DFT results

formula & case & functional & remark & apparent activation energy relative to the gas-phase reactant [eV] \\
\hline
IrF$_{6}$* dissociation to IrF$_{5}$* and F* on the Al/Ir-terminated IrAl(110) surface at a preadsorbed Al coverage of 3.9 nm⁻² & 1.02 nm² of surface per periodic cell & r2SCAN+rVV10//rev-vdW-DF2 & the same calculation in rev-vdW-DF2 missed its lab check on clean surfaces' barriers; only an estimate, as no saddle converged & -8.38 \\
reaction Rh(EtCp)(chd)* → Rh(chd)* + (EtCp)* on Rh(111) precovered with 7.6 O per nm² & 1.57 nm² cell, chd: 1,3-cyclohexadiene & r2SCAN+rVV10//rev-vdW-DF2 & the same calculation in rev-vdW-DF2 missed its lab check on clean surfaces' barriers; the layer has a lower arrangement that the search missed; counts from the reactant's rearranged layer; the top may be too high, as its layer is in a higher form than the reactant's; the search may have missed a lower arrangement of the layer; any barrier to entering the layer is left out; DFT didn't follow the whole path; the slab's lower magnetic state isn't used & -0.26 \\
reaction Cu(hfac)(cod)* → Cu(CF3C(O)CC(CF3)O)(cod)* + H* on Al-terminated θ-CuAl2(001) precovered with 3.8 CH3 per nm² & 1.83 nm² cell, cod: 1,5-cyclooctadiene, hfac: hexafluoroacetylacetonate & rev-vdW-DF2 & this method missed its lab check on clean surfaces' barriers; the surface itself rearranges; the search may have missed a lower arrangement of the layer & -0.84 \\
the reaction Ir(EtCp)(cod)* → Ir(EtCp)* + cod* on Ir(211) precovered with 1.1 (EtCp) per nm² & 1.82 nm² cell, cod: 1,5-cyclooctadiene & optB88-vdW//rev-vdW-DF2 & the same calculation in rev-vdW-DF2 missed its lab check on clean surfaces' barriers; the layer rearranges into a higher form than its reference, and a lower one may exist; close to its periodic image, so may depend on the cell's size; the search may have missed a lower arrangement of the layer; only an estimate, as no saddle converged & -2.74 \\